Calculated properties

When wurtzite-type AlN with magnesium substituted on 8.33% and zirconium on 8.33% of the cation sites ((0001) film at +3% biaxial strain, one quasi-random Al40Mg4Zr4N48 cell) is calculated with PBEsol (remark: the same calculation in r2SCAN+rVV10 missed its lab check), the high-frequency dielectric constant perpendicular to the c axis is 5.06 and the optical dielectric constant along the c-axis is 5.37. We ran r²SCAN on a magnesium atom occupying a silicon lattice site in β-silicon nitride (charge -2, atom: N with 2 Si at 1.65 Å and 1 Mg at 1.94 Å, 1.9 Å from the defect) and found that its QTAIM atomic charge of N in the ground state is -2.29 e and its shift in the QTAIM atomic charge of N from its value in the defect-free crystal is 0.02 e. When the dissociation of CuO(Me-amd)* into Cu(Me-amd)* and O* on the Cu(111) surface (Me-amd: N,N'-dimethylacetamidinate) is calculated with RPBE//rev-vdW-DF2 (remark: this method puts whole depositions too far uphill), the energy change of the surface reaction, each species adsorbed on its own is 0.58 eV. When Tc on Si's site in zinc-blende SiGe (space group F-43m) (an ordered alloy, net spin 2 μB at charge +1 and 1 μB at charge 0) is calculated with DD-r²SCAN (remark: such values missed their lab check), the emission linewidth at 0 K for electron capture by the +1 charge state is 0.10 eV. We ran PBEsol ΔSCF on r²SCAN+rVV10 geometries on a C atom (in C5H5Co; bonded to H, 2 C and Co; one of 5 alike) of the adsorbed product of the step Co(C5H5)(CO)* → Co(C5H5)* + CO* (earlier: CoCp(CO)2 dissociates at its bond to CO) on pristine molybdenum (110) substrate (coverage 0.89 per nm²) (remark: its lab check passed, but had no case like this; the product may have lower forms) and found that its C 1s XPS peak position on a Fermi-referenced binding-energy scale calibrated with one measured line is 284.30 eV. When the aqueous cleavage of the Si-N bond of Si(NH2)3-NH2 (a cluster model of silicon nitride) by water (helped by NH3) (3 further explicit waters, etchant at 1 mol/L, associative path) is calculated with PBE0-D3(BJ)/SMD//B3LYP-D4 (remark: this method missed its lab check; the change with temperature is unreliable; ωB97M-V's Si-N barriers are far below those from measured etch rates), the log₁₀(k_TST/s⁻¹) per bond (80 °C, [etchant] = 1 M) is 2.5. We ran r²SCAN-D4//ωB97X-D3(BJ) on the gas-phase addition of HCHO to MoO2Cl2 to form Mo(HCOO)(OH)Cl2 (remark: not checked against measurements) and found that its relative enthalpy of the triplet transition state for step 2 of 2 at 298 K (separated reactants = 0) is 210.4 kJ mol⁻¹. We ran harmonic transition-state theory on optB88-vdW//rev-vdW-DF2 on the reaction Al(CH3)F2* → Al(CH3)F* + F* on Al-terminated Al3Ta(110) (remark: the same calculation in rev-vdW-DF2 missed its lab check on barriers) and found that its 200 °C forward rate constant, log10(k/s⁻¹) is 5.4, its 300 °C forward rate constant, log10(k/s⁻¹) is 6.9, its 400 °C forward rate constant, log10(k/s⁻¹) is 7.9, its log10 of the reverse reaction rate per site in s⁻¹ at unit coverages and 300 °C is 13.1 and its base-10 logarithm of the reactive sticking coefficient at 300 °C is 0.0. We ran r²SCAN molecular dynamics on one impact of a neutral 50 eV Ar atom on Cl-terminated Si(100)-(2×1) (one Cl per dimer atom) (incident at 55° from the normal, on a line that passes 1.76 Å from Cl 1.9 Å above the top and 0.50 Å from Cl 1.9 Å above the top, slab at 0 K, depths below the host's highest atom, negative above it) (remark: one trajectory, not a mean) and found that its kinetic energy carried by the projectile 0.8 fs into the trajectory is 50.02 eV, its kinetic energy carried by the projectile 5 fs into the trajectory is 49.98 eV, its kinetic energy carried by the projectile 9.2 fs into the trajectory is 49.54 eV, its kinetic energy carried by the projectile 13.4 fs into the trajectory is 47.83 eV, its kinetic energy carried by the projectile 17.8 fs into the trajectory is 45.01 eV and its kinetic energy carried by the projectile 22.2 fs into the trajectory is 44.34 eV. When a C atom (bonded to H and 2 C; the 2nd highest in binding energy of 3 such; one of 6 alike) of gaseous triphenylbismuth (BiPh3) (isolated molecule) is calculated with RPBE ΔSCF on r²SCAN+rVV10 geometries (remark: its lab check passed, but lacked some of these elements), the EB(C 1s) (E_vac = 0, calibrated to one experimental line) is 289.78 eV and the C 1s binding energy shift relative to C bonded to 4 H in gas-phase CH4 is -1.06 eV. We ran DD-r²SCAN on a platinum atom occupying a hafnium lattice site in HZO (HfZrO4) (space group Pc, No. 7) (net spin 1 μB at charge -1 and 0 μB at charge -2, in a metastable form at charge -2) (remark: one vibration describes it poorly; such barriers missed their lab check, and real ones can be far lower) and found that its Eb,n (classical, CC diagram, q = -1 before capture) is 0.44 eV and its electron capture barrier from Marcus theory (initial charge state -1) is 0.32 eV. When a phosphorus atom occupying an oxygen lattice site in m-hafnium oxide (on the O site with 3 Hf neighbours at a mean 2.08 Å, net spin 0 μB at charge +3 and 1 μB at charge +2, in a metastable form at charge +3) is calculated with HISS (remark: it has rearranged away from the named sites; one charge is never the lowest (negative U); one vibration describes it poorly; such barriers missed their lab check, and real ones can be far lower), the Eb,n (classical, CC diagram, q = +3 before capture) is 1.20 eV and the electron capture barrier from Marcus theory (initial charge state +3) is 0.10 eV.